First-principles data

K₂PtSe₂ [#71] / r2SCAN+rVV10 / formation energy: -1.06 eV/atom
CsCuSe₂ [#47] / r2SCAN meta-GGA / density: 4.63 g/cm³ / energy above competing phases: 55 meV/atom / cohesive energy: 3.09 eV/atom / states at Fermi level: 0.23 per eV per atom
(0 0 1) Hf₅VSi₄ surface [#83] / r2SCAN meta-GGA / surface energy: 2.49 J/m2
Y₃GaS₂ [#12], temperature: 300 / Boltzmann equation in r2SCAN / mean width of the phonons, as a share of their frequency, at 300 K by the Boltzmann equation in r2SCAN: 0.80 %
Sc₃Ga₅O₁₂ [#6], temperature: 300 / Boltzmann equation in r2SCAN / mean lattice thermal conductivity in r2SCAN at 300 K: 12.46 W/(m K) / lattice thermal conductivity in its worst direction at 300 K by the Boltzmann equation in r2SCAN: 7.93 W/(m K) / ratio of the best direction's lattice thermal conductivity to the worst's at 300 K by the Boltzmann equation in r2SCAN: 2.39 / mean width of the phonons, as a share of their frequency, at 300 K by the Boltzmann equation in r2SCAN: 1.34 % / share of the lattice thermal conductivity that is tunnelling between modes at 300 K by the Boltzmann equation in r2SCAN: 3.80 %
Si₂BP [#122] / DD-r2SCANH / excess of the least direct gap over the band gap by DD-r2SCANH: 0.00 eV
Ho3ScO6 [R-3] / r2SCAN meta-GGA / highest vibration at Γ, without the longitudinal shift: 646 cm⁻¹ / scattering efficiency of the strongest Raman line between 120 and 400 cm⁻¹: 52.9 10⁻⁹ per cm and steradian / share of the strongest Raman line between 120 and 400 cm⁻¹ in the spectrum's area: 20 % / scattering efficiency of all the Raman lines between 120 and 400 cm⁻¹, longitudinal ones aside: 187.3 10⁻⁹ per cm and steradian
(0 2 1) TiFe₁₄Si surface [#65] / r2SCAN meta-GGA / surface energy: 2.42 J/m2
chalcopyrite BeSnAs₂ [#122] / full matrix elements in PBEsol, on HSE06's bands / electron mobility from full matrix elements: 340 cm²/(V s) / hole mobility from full matrix elements: 710 cm²/(V s)
Gd₃YO₆ [#148] / HSE06, on the structure from r2SCAN / electronic permittivity: 3.68
Ni2Zn3Si [Fd-3m] / r2SCAN meta-GGA / density: 7.64 g/cm³ / energy above competing phases: -22 meV/atom / cohesive energy: 3.39 eV/atom / states at Fermi level: 0.28 per eV per atom
Ti3SnN [Cmcm], (001) surface / r2SCAN meta-GGA / surface energy: 1.91 J/m2
(21-31) SrCo₂In₉ surface [#191], NSP calculation / DFT (PBEsol) / surface energy: 0.82 J/m2
Au2TeS [Cm] / r2SCAN's bands fitted to HSE06's (with spin-orbit coupling) / band gap of the bands used, in HSE06 with spin-orbit coupling: 0.23 eV
(1 1 -1) Ag₂CuCoO₄ surface [#10] / r2SCAN meta-GGA / surface energy: 0.94 J/m2
La₃NiGa [#26] / r2SCAN meta-GGA / bulk modulus: 48 GPa
InGaTe [#156] / the Boltzmann equation for a metal (r2SCAN, scaled by Ziman's formula, with PBEsol's spin-orbit correction) / phonon-limited resistivity at 77 K by Ziman's formula in r2SCAN, with any correction for spin-orbit coupling: 6.64 μΩ cm
α-dipotassium carbonate / rev-vdW-DF2 / formation energy: -1.88 eV/atom; vs observed: K2CO3 (P21/c): formation enthalpy -1151 kJ/mol (298 K)
Cu₃Cr₄Te₈ [#44] / r2SCAN meta-GGA / net magnetic moment: 0.76 μB/atom
(1 1 1) In₃AlO₆ surface [#206] / r2SCAN meta-GGA / surface energy: 1.00 J/m2
TiSe₅ [#63] / r2SCAN meta-GGA / volume: 25.5 Å³/atom
In₃S₄ [#12] / r2SCAN meta-GGA / resistivity at 300 K of a square wire 8 nm wide in r2SCAN: 70.0 μΩ cm
Pd12Cu6Te [R-3] / r2SCAN meta-GGA / formation energy: -0.11 eV/atom
ThHf₄N₆ [#63] / r2SCAN+rVV10 / density: 12.36 g/cm³ / energy above competing phases: -13 meV/atom / cohesive energy: 7.63 eV/atom / states at Fermi level: 0.27 per eV per atom